Simulation summary

Within r2SCAN ΔSCF, a lithium atom occupying a beryllium lattice site adjacent to an oxygen-site vacancy in bromellite (BeO) (charge +1, atom: Be with 3 O at 1.54 to 1.55 Å, 2.1 Å from the defect) (remark: such values missed their lab check, which had only other elements; functionals differ on Be's initial-state shifts) is found to have an initial-state component of the beryllium 1s XPS chemical shift, referenced to the defect-free host of 1.13 eV and a screening contribution to the Be 1s binding-energy shift with respect to the pristine crystal of 0.22 eV.